- amorphous indium zinc oxide with an atomic In:Zn ratio of 1:1, O atom (bonded to 3 In and 1 Zn; 3.29 Å from the defect) at an O vacancy (charge +2; the missing O was bonded to 1 In and 3 Zn; nearest metals Zn at 2.3 Å, Zn at 2.3 Å, Zn at 2.5 Å, In at 2.5 Å and Zn at 3.0 Å): r2SCAN meta-GGA (remark: such values missed their lab check; a learned potential made the glass) ¹⁷O quadrupole coupling C_Q (eQV_zz/h) 2.20 MHz, electric field gradient asymmetry parameter 0.50
- In-Ga-Zn oxide (amorphous, 1:2:1 metal atomic ratio), O atom (neighbours Ga at 1.81 Å (which has 3 O), In at 2.09 Å (6 O), In at 2.09 Å (5 O); 2.91 Å from the defect) at an O vacancy (charge +1; the missing O was bonded to 1 In, 1 Ga and 1 Zn; nearest metals Ga at 1.9 Å, In at 2.1 Å, Zn at 2.1 Å, Zn at 3.4 Å and Ga at 3.5 Å): HSE06 on r2SCAN geometries (remark: a learned potential made the glass; this form is never the stable one in HSE06) local s spin magnetization inside the PAW sphere 0.003 electrons, p spin population ρp inside the atom's PAW sphere 0.033 electrons
- a-InGaZnO4 (cooling rate 270 K/ps), O atom (bonded to 1 In, 1 Ga and 1 Zn; 1.53 Å from the defect) at interstitial H (charge +1; as a hydroxyl; nearest metals In at 2.4 Å, In at 2.6 Å, Zn at 2.8 Å, Zn at 2.8 Å and Ga at 2.8 Å): r2SCAN meta-GGA (remark: not checked against measurements; a learned potential made the glass; without the cell's charged background, about 0.2 eV higher per unit of positive charge; with the core hole its sign may differ) initial-state contribution to the O 1s binding energy shift from the average over O atoms in the defect-free film -0.15 eV, initial-state O 1s core-level shift (CLS) from the same atom's binding energy in the pristine structure 0.36 eV
- amorphous HfO2, one N2 molecule, at one cell's lowest site, centred 1.96 Å from the nearest atom of the undisturbed glass, closest contact N to O 2.23 Å, at rest: r2SCAN+rVV10 (remark: a learned potential made the glass; for the intact gas, which may also react with the glass) molecular Bader charge -0.16 e, molecular bond length 1.110 Å, greatest distance moved by any atom of the glass 0.41 Å, energy cost of deforming the glass 0.69 eV
- gas-phase dissociation TiCp(NMe2)⁺ (rearranged) → TiCp + NMe2⁺: ωB97M-V//ωB97X-D3(BJ) (remark: not checked against measurements; a ground state's spin is unsure; the ion is taken intact, though it has a lower isomer) energy of dissociation at 0 K 6.88 eV
- aqueous conversion of [Sb(C4H4O6)(OH)(H2O)] (seesaw, singlet, ligand bound by 1 alcohol O and 1 carboxyl O, protonated at alcohol O and carboxyl O) to [Sb(C4H3O6)(H2O)] (seesaw, singlet, ligand bound by 2 alcohol O and 1 carboxyl O, protonated at carboxyl O), balanced by liquid water; ligand, in any protonation state: L-tartrate: PBE0-D3(BJ)/SMD//B3LYP-D4 with no outer waters (remark: not checked against measurements) change in standard Gibbs free energy at 25 °C 8.7 kJ mol⁻¹
- the reaction SiOH* → OH* + Si* on Mo(111): r2SCAN+rVV10//rev-vdW-DF2 (remark: the same calculation in rev-vdW-DF2 missed its lab check) reaction barrier measured from the adsorbed reactant 0.31 eV
- amorphous TiO2 with 4.1 OH/nm², reaction C5H7O2* + H2 → Hacac + H* at a full inhibitor layer of acetylacetone (enol) (bound by Hacac + OH* → C5H7O2* + H2O; 2.0 per nm²), 1.46 nm² of surface per supercell: r2SCAN+rVV10 (remark: one patch of a glass that a learned potential made) ZPE contribution to the energy of the transition state measured from the separated reactants 0.11 eV
- zinc-blende boron phosphide, substitutional As impurity at the B site, charge state +1, 1 unpaired electron, free-carrier scattering neglected, defect concentration 1 × 10²⁰ cm⁻³: HSE06 (partly with r2SCAN force constants) + T-matrix and Boltzmann transport (remark: the same calculation in r2SCAN missed its lab check on dopants that give free carriers; leaves out scattering by the defect's spin or reorientation; from a small supercell, whose images affect the defect strongly) κ_lat at room temperature with the defects modeled as pure mass disorder 183 W m⁻¹ K⁻¹, lattice thermal conductivity at room temperature with defect scattering from force-constant changes only 222 W m⁻¹ K⁻¹
- a vacancy of N at the 180° domain wall on (10-10) in wurtzite AlN, the zigzag inversion boundary IDB*, charge +1, one defect per 185 Å² of wall, wall moving held flat: r2SCAN on r2SCAN+rVV10 geometries (remark: not checked against measurements) energy barrier for moving the defect-free domain wall over the same wall area 6.017 eV
- gas-phase ion-pair formation e⁻ + Rh(Me-amd)(CO)2 → Rh(CO)2⁺ + Me-amd⁻ + e⁻, Me-amd: N,N'-dimethylacetamidinato: PBE0-D3(BJ)//ωB97X-D3(BJ) (remark: not checked against measurements; a ground state's spin is unsure) minimum energy thermochemically required for the reaction at 0 K 10.02 eV
- bare GaN(10-10), surface Ga atom (bonded to 4 N, and to Hf of the adsorbate; 1.2 Å below the adsorbate-free surface's top heavy atom) beside the adsorbed product of the step HfCl4 → HfCl3* + Cl*, coverage 1.01 per nm²: r2SCAN on r2SCAN+rVV10 geometries (remark: the product may have lower forms) Q_Bader of Ga (ground state) 1.54 e, atoms-in-molecules (AIM) charge on Ga with the core vacancy present and its charge counted 1.84 e
- β-silicon nitride, substitutional Ge impurity at the Si site, charge state -2, off-site Ge (interstitial–vacancy-like), free-carrier scattering neglected, defect concentration 1×10²⁰ cm⁻³, directionally averaged: r2SCAN + T-matrix and Boltzmann transport (remark: this method missed its lab check on dopants that give free carriers; the defect's scattering is probably a little low; may not be converged in the phonon mesh; this method makes the pure crystal's conductivity far too high) lattice contribution to the thermal conductivity at 200 K 114 W m⁻¹ K⁻¹, lattice contribution to the thermal conductivity at 400 K 62.9 W m⁻¹ K⁻¹, lattice contribution to the thermal conductivity at 600 K 45.6 W m⁻¹ K⁻¹
- coincidence interface of Si-terminated NiSi2(111) with O-terminated α-quartz SiO2(0001), domain-matched at 7:4 surface unit cells, 19.1° twist, SiO2 carrying strains of 2.4% and 2.4%: r2SCAN meta-GGA (remark: an idealized interface; a lower structure may exist; the partner has distorted) shortest distance between nickel and oxygen atoms on opposite sides of the interface 3.16 Å, shortest distance between nickel and silicon atoms on opposite sides of the interface 3.82 Å, shortest distance between silicon and oxygen atoms on opposite sides of the interface 1.61 Å, shortest Si-Si distance across the interface 3.04 Å
- the gas-phase dissociative ionization e⁻ + IrCl3(NH2) → IrCl3⁺ + NH2 + 2 e⁻: CCSD(T)//ωB97X-D3(BJ) (remark: not checked against measurements; a ground state's spin is unsure) minimum energy thermochemically required for the reaction at 0 K 12.08 eV
- half-Heusler MgCuSn: LAK (remark: not checked against measurements) ρ₀λ figure of merit in the constant-mean-free-path approximation 10.7 ×10⁻¹⁶ Ω m²